Li2Tl (space group Cmcm), r2SCAN structure, axes a < c < b / r2SCAN + SOC + Boltzmann transport with a constant mean free path (remark: the same calculation in r2SCAN missed its lab check) / ordinary weak-field Hall coefficient at 295 K (negative if electron-like) (field along a) -0.536 ×10⁻¹⁰ m³/C / ordinary weak-field Hall coefficient at 295 K (negative if electron-like) (field along b) 1.14 ×10⁻¹⁰ m³/C / ordinary weak-field Hall coefficient at 295 K (negative if electron-like) (field along c) 2.31 ×10⁻¹⁰ m³/C / ordinary weak-field Hall coefficient at 295 K (negative if electron-like) (averaged over directions) 0.970 ×10⁻¹⁰ m³/C
a free-standing (110) film of 8 cation layers cut from zinc blende (F-43m) GaN, indexed on a 4.5 × 4.5 × 4.5 Å cell, bare / r2SCAN+rVV10 (remark: not checked against measurements) / effective coordination number in cation layer 1 (counted from the surface, mean of both faces) 3.0 / effective coordination number in cation layer 2 (counted from the surface, mean of both faces) 4.0 / effective coordination number in cation layer 3 (counted from the surface, mean of both faces) 4.0 / effective coordination number in cation layer 4 (counted from the surface, mean of both faces) 4.0
bare Ru(0001), MoCl5 adsorbed on a full inhibitor layer of butanethiol (bound by BuSH → C4H9S* + ½ H2; 5.7 per nm²), 1.57 nm² cell / rev-vdW-DF2//r2SCAN+rVV10 (remark: not checked against measurements; the adsorbed precursor is ionized, so this holds only at about one per cell) / molecular adsorption energy (negative if bound) -1.33 eV
bare Pnma-NiSi(010) (shortest cell edge along b), F atom (in F3S; bonded to S; one of 3 alike) of reacted SF6 (split into F3S (on Ni) and 3 × F (on Si)), at a coverage of 0.89/nm² / RPBE ΔSCF on r2SCAN+rVV10 geometries (remark: its lab check passed, but had no case like this; the thin slab distorts; the surface is metastable, as it has a lower form; other products may be lower) / core-level F 1s binding energy (from the Fermi level, calibrated to one measured line) 686.35 eV
a-HfO2 slab with 6.7 surface OH per nm², reaction O-H* + HfI4 → O-HfI3* + HI at a full inhibitor layer of trimethoxy(propyl)silane (bound by Si(nPr)(OMe)3 + H* → SiC5H13O2* + CH4O; 2.5 per nm²), 1.19 nm² supercell, gas pressure 10 Pa / transition-state theory on rev-vdW-DF2//r2SCAN+rVV10 (remark: not checked against measurements; one patch of a glass that a learned potential made; the separated products may be too high; with estimated vibrations) / Arrhenius activation energy of desorption of the gaseous product (250 °C) 0.36 eV / log10 of the rate constant of desorption of the gaseous product in s⁻¹ (250 °C) 12.0
surface reaction Ta(NH2)I(ads) + H(ads) → Ta(NH2)(ads) + HI(ads) on N-terminated ε-TaN(10-11) / rev-vdW-DF2 (remark: this method missed its lab check; only an estimate, as no saddle converged; the top lies below the separated reactants or products) / activation barrier from the separately adsorbed reactants 2.38 eV
Si(110) with adsorbed H covering the rest of the surface, band of the antisymmetric C-H stretch of CH3 bonded to Si (2 modes per cell) at the reacting site after the step SiH3CH3(g) → SiH2CH3* + H* (at two bonded surface atoms (bare Si and bare Si)), 1.3 nm² supercell / rev-vdW-DF2 (remark: the product may have lower forms) / mean length of the stretching bonds 1.102 Å
CH3CH2CH2C on the Al/Ir-terminated (110) surface of IrAl / r2SCAN+rVV10//rev-vdW-DF2 (remark: the same calculation in rev-vdW-DF2 missed its lab check) / formation energy (against CH4(g) and H2(g)) 3.03 eV
an isolated pair of neutral Mn and La atoms, lowest electronic state found, relative to the separate atoms / scalar-relativistic PBE0 (remark: not checked against measurements) / interaction energy (0.3 Å apart) 8661.4 eV / interaction energy (0.35 Å apart) 5833.1 eV / interaction energy (0.4 Å apart) 4086.3 eV / interaction energy (0.45 Å apart) 2905.9 eV / interaction energy (0.5 Å apart) 2070.0 eV / interaction energy (0.6 Å apart) 1112.6 eV
CF3COOH adsorbed on α-cristobalite SiO2(101) with 2.4 OSiMe3 and 2.4 OH per nm², coverage 0.61 per nm², reacted: C3H4O2F3 (with CH3 from the surface, on Si) / rev-vdW-DF2//r2SCAN+rVV10 (remark: not checked against measurements; one of several forms of this termination; other products may be lower) / reactive adsorption energy from the gas (negative if exothermic) -1.49 eV
the aqueous equilibrium [Fe(C2H3N3)(H2O)5]³⁺ + C2H3N3 ⇌ [Fe(C2H3N3)2(H2O)4]³⁺ + H2O, ligand, in any protonation state: 1,2,4-triazole / ωB97M-V/C-PCM//B3LYP-D4 with no outer waters (remark: the same calculation in ωB97M-V/SMD missed its lab check) / log10 of the binding constant at 25 °C 4.6
OH-covered Cu2O(100) (5.6 bridging OH per nm²), a model for native Cu oxide, reaction [C2H3O2]* + Ru(EtCp)2 → EtCp* + [C2H3O2]Ru(EtCp)* (Ru(EtCp)2 = bis(ethylcyclopentadienyl)ruthenium) at a full inhibitor layer of acetic acid (bound by AcOH + OH* → C2H3O2* + H2O; 5.6 per nm²), less one molecule per cell,, 1.43 nm² supercell, gas pressure 10 Pa / transition-state theory on rev-vdW-DF2//r2SCAN+rVV10 (remark: not checked against measurements; from a constrained structure, not a true saddle; the constraint may raise the top; with estimated vibrations) / log10 of the rate constant of the reaction from the adsorbed state in s⁻¹ (250 °C) -21.6